Computed values

1. hexagonal Zr5IrSb3 [P63/mcm]: r²SCAN density 8.75 g/cm³, energy above competing phases 26 meV/atom, cohesive energy 5.64 eV/atom, states at Fermi level 0.82 per eV per atom
2. cubic Rb2Pb2O3 [I213]: derived from G0W0@HSE06 widening of HSE06's gap by G0W0 0.91 eV
3. orthorhombic ThSe2 [Pnma]: HSE06 calculated band gap 1.13 eV
4. alpha-BeO: DD-RSH-CAM calculated excess of the least direct gap over the band gap by DD-RSH-CAM 0.00 eV
5. orthorhombic Li11Si2B3 [Cmmm]: PBE density 1.18 g/cm³, cohesive energy 2.95 eV/atom, states at Fermi level 0.27 per eV per atom
6. rhombohedral Li4PrZnSb3 [R3m]: r²SCAN (remark: 4f levels left out) calculated band gap 0.50 eV
7. tetragonal K2NiPdF6 [P4/mmm]: r²SCAN linear response, mean field mean-field Néel temperature by linear response 899 K
8. orthorhombic RbCaBr3 [Pnma]: r²SCAN+rVV10 volume 34.1 Å³ per atom
9. Li3BO3 [R3m], ion: Li, by: vacancy, directions: 1: r²SCAN (on a learned potential's structures, which DFT didn't relax again where its forces were small, with any size correction from that potential's own relaxations) migration barrier for Li by vacancies 0.09 eV
10. monoclinic Lu(OH)Br2 [P21/m]: r²SCAN+D4 net magnetic moment 0.00 μB per atom
11. rock-salt SrO [Fm-3m]: r²SCAN formation energy -2.98 eV per atom [measured: formation enthalpy = -589.1 kJ/mol (298 K)]
12. zircon-type TiSiO4: r²SCAN density 4.00 g/cm³, energy above competing phases 120 meV/atom, cohesive energy 6.51 eV/atom
13. triclinic Ni4AlO8 [P-1]: r²SCAN+U formation energy -1.32 eV per atom
14. rhombohedral Ba9Cr8Si4O30 [R32]: r²SCAN+U volume 15.6 Å³ per atom
15. cubic ReMn [Fd-3m]: r²SCAN largest atomic moment 3.36 μB, magnetisation 0.00 T, size of the spin polarisation at Fermi level 0.0 %, lead of parallel spins over the best other order -182 meV per magnetic atom
16. RbAu3Se2 [P-3m1]: r²SCANh formation energy -0.53 eV per atom